{"formula": "(100) O6SSi3 surface", "sg": "P21, No. 4", "xc": "r²SCAN", "specific surface energy [J m⁻²]": 1.58}
{"formula": "(011) Ca2Pt surface", "sg": "Pnma, No. 62", "xc": "r²SCAN", "specific surface energy [J m⁻²]": 0.73}
{"formula": "Cu3Mg2O6Ta", "sg": "C2/m, No. 12", "xc": "r²SCAN", "net magnetic moment μ [Bohr magnetons per atom]": 0.00}
{"formula": "NaHg2AlTe4", "sg": "I-42m", "xc": "r2SCAN+rVV10", "average volume per atom [Å3/atom]": 34.1}
{"formula": "O4SnTi", "sg": "Cmmm, No. 65", "xc": "r²SCAN", "net magnetic moment μ [Bohr magnetons per atom]": 0.00}
{"formula": "(210) Cs2SnTe4Zr surface", "sg": "Pbcm, No. 57", "xc": "r2SCAN+rVV10", "remark": "perhaps lowered by a distortion", "specific surface energy [J m⁻²]": 0.35}
{"formula": "PtGe2Te2I2Cl2", "sg": "P-3m1", "xc": "r2SCAN+D4", "formation energy from the elements [eV/atom]": -0.50}
{"formula": "HfNi2Si2", "sg": "I4/mmm, No. 139", "xc": "r²SCAN", "formation energy from the elements [eV/atom]": -0.77}
{"formula": "O5SiW", "sg": "P4/n, No. 85", "xc": "r²SCAN", "mass density [g/cm³]": 5.77, "energy relative to the most stable decomposition products [meV atom⁻¹]": 25, "E_coh per atom [eV/atom]": 6.43}
{"formula": "CsMo3Te3", "sg": "P63/m, No. 176", "xc": "r2SCAN+rVV10", "formation energy from the elements [eV/atom]": -0.61}
{"formula": "YCuWO6", "sg": "Pna21", "xc": "r2SCAN+U", "mass density [g/cm³]": 7.01, "energy relative to the most stable decomposition products [meV atom⁻¹]": 30}
{"formula": "bismuth scandate", "sg": "Pnma, No. 62", "xc": "HSE06", "calculated E_g [eV]": 3.24}